First-principles data

Calculations on Hf2SnSSe5 in Cm (+3% uniaxial strain along [010]) with HSE06+D3(BJ) yield an atomic volume of 24.4 Å³/atom.

With PET-OMat-S (machine-learned potential), we obtain for Pb<sub>6</sub>S<sub>2</sub>TeSe<sub>3</sub> in Cm an atomic volume of 29.8 Å³/atom.